First-principles data

crystal; case; theory; remark; result
α-cristobalite SiO2(101) slab with single (Q3) silanols at a coverage of 4.9 nm⁻²; "Br atom (bonded to In; accepting an H bond from O; one of 3 alike) of intact adsorbed InBr3, areal coverage of 0.61 per square nanometer"; HSE06 ΔSCF on r2SCAN+rVV10 geometries; not checked against measurements; Br 3d5/2 binding energy shift relative to Br bonded to In in gas-phase InBr3 -0.93 eV
Ru(0001)-(2×2) with 0.25 ML of O in hcp sites; Br atom (bonded to Ti, and to Ru of the surface) of intact adsorbed TiBr4, areal coverage of 0.99 per square nanometer; r2SCAN ΔSCF on r2SCAN+rVV10 geometries; "not checked against measurements; partly dissociated, with a bond stretched by over 18%; at best metastable, as a reacted form is lower; a bond of the surface opens"; "BE(Br 3d5/2) + Φ(adsorbate-free surface) − BE(Br 3d5/2, Br bonded to Ti in TiBr4 gas) -2.13 eV; Br 3d5/2 BE shift, initial-state part (adsorbate-free surface WF added, reference: Br bonded to Ti in gas-phase TiBr4) 0.16 eV; Br 3d5/2 BE shift due to final-state effects, referenced to Br bound to Ti in TiBr4 vapor (WF of the adsorbate-free surface added to the BE) -2.29 eV"
AlN(10-10) slab with each top Al terminated by a single NH2 and each top N by a single H; "Br atom (no bond to the surface; accepting 4 H bonds from N) of reacted HBr (split into Br (with no bond to the surface) and H (on N)), areal coverage of 1.08 per square nanometer"; r2SCAN ΔSCF on r2SCAN+rVV10 geometries; "not checked against measurements; other products may be lower"; "Br 3d5/2 binding energy shift relative to Br bonded to H in gas-phase HBr -5.66 eV; ΔBE_initial(Br 3d5/2) vs. Br bonded to H in HBr(g) -3.42 eV; Br 3d5/2 core-level shift minus its initial-state part, relative to Br bonded to H in gas-phase HBr -2.24 eV"